DFT results

Formula  Symmetry  Method  Result
Na2La2O2I5  C2/m  r²SCAN  mass per unit volume 4.83 g/cc; energy relative to the most stable decomposition products 33 meV per atom; cohesive energy Ec 4.18 eV per atom
Rb2AgFeCl6  Fm-3m  r²SCAN+U  mass per unit volume 3.47 g/cc; energy relative to the most stable decomposition products -22 meV per atom
ScCoAs  Pnma  GGA-PBE  mass per unit volume 6.54 g/cc; energy relative to the most stable decomposition products 9 meV per atom; cohesive energy Ec 4.95 eV per atom; density of states at the Fermi level 0.63 per eV per atom
Eu2(PO4)Cl  R3m  r²SCAN+rVV10  mass per unit volume 5.78 g/cc; energy relative to the most stable decomposition products 125 meV per atom; cohesive energy Ec 5.62 eV per atom
Y2Hf4O5N4  C2/m  r²SCAN+rVV10  mass per unit volume 9.14 g/cc; energy relative to the most stable decomposition products 83 meV per atom; cohesive energy Ec 7.51 eV per atom
LaB9  P-3m1  r²SCAN  mass per unit volume 3.65 g/cc; energy relative to the most stable decomposition products 23 meV per atom; cohesive energy Ec 6.38 eV per atom; density of states at the Fermi level 0.06 per eV per atom
Cs4Pb5  P21  r²SCAN  mass per unit volume 5.78 g/cc; cohesive energy Ec 2.21 eV per atom
NaTi2Cl6  R3  r²SCAN+U+rVV10  mass per unit volume 2.66 g/cc
CrVF5  C2/c  GGA-PBE  mass per unit volume 3.69 g/cc; energy relative to the most stable decomposition products 121 meV per atom; cohesive energy Ec 4.72 eV per atom
Cs2CrTiCl6  P21/c  r²SCAN+U  mass per unit volume 3.32 g/cc; energy relative to the most stable decomposition products 2 meV per atom
LaPuSn  I4/mmm  GGA-PBE  mass per unit volume 8.78 g/cc; energy relative to the most stable decomposition products 27 meV per atom; cohesive energy Ec 4.10 eV per atom; density of states at the Fermi level 1.90 per eV per atom
Ra4FeO5  Cmcm  r²SCAN+U  mass per unit volume 8.03 g/cc; energy relative to the most stable decomposition products 22 meV per atom
RbAl3F10  P4/mbm  r²SCAN  mass per unit volume 3.43 g/cc; energy relative to the most stable decomposition products 5 meV per atom; cohesive energy Ec 5.22 eV per atom
LaZrAs  I4/mmm  r²SCAN+rVV10  mass per unit volume 6.84 g/cc; energy relative to the most stable decomposition products 75 meV per atom; density of states at the Fermi level 0.57 per eV per atom
TaCoP  Pnma  LDA  mass per unit volume 12.39 g/cc; density of states at the Fermi level 0.66 per eV per atom
LiFe2N2  Cc  r²SCAN  mass per unit volume 4.56 g/cc; energy relative to the most stable decomposition products 115 meV per atom; cohesive energy Ec 4.29 eV per atom